Calculated properties

Within GGA-PBEsol, β-V2N in P-31m is found to have an intrinsic resistivity at 300 K of 29.8 μΩ-cm. A (10-10) slab of ScMgSbTe in P6_3mc was studied in r2SCAN+rVV10, where its surface energy equals 0.72 J/m^2. Within HSE06 hybrid DFT, MgZn4O5 in Cm (temperature: 300) is found to have a lattice thermal conductivity along the most conductive direction at 300 K from the Boltzmann transport equation with HSE06 of 32.31 W m⁻¹ K⁻¹, a κ_L,avg (300 K, isotopically pure, BTE, HSE06) of 30.22 W m⁻¹ K⁻¹, a proportion of heat-carrying phonon scattering due to 4-phonon interactions at 300 K (Peierls-Boltzmann equation, HSE06 hybrid functional) of 7.7 %, a mean free path above which phonons carry half of the heat at 300 K (Boltzmann transport, HSE06) of 192.6 nm, a κ_L along a at 300 K (HSE06, BTE) of 25.94 W m⁻¹ K⁻¹ and a HSE06 phonon thermal conductivity in the b direction at 300 K from Boltzmann transport theory of 32.31 W m⁻¹ K⁻¹. Within r2SCAN+rVV10, half-Heusler lithium zinc arsenide is found to have a maximum directional lattice thermal conductivity at 300 K from the Boltzmann transport equation with r2SCAN of 7.30 W m⁻¹ K⁻¹.